Calculated properties

Task: estimate the r²SCAN+rVV10 result for Cd5 S1 Te4 (#156).
Answer: G 13 GPa and Young modulus 36 GPa

When Bi2Ti4O11 (C2/c) is measured, the density is 6.1 g/cm³ (single crystal, pycnometric).
Task: estimate the r²SCAN+rVV10 result for beta-bismuth tetratitanate (no spin).
Answer: density ρ 6.36 g/cc and cohesive energy 6.11 eV/atom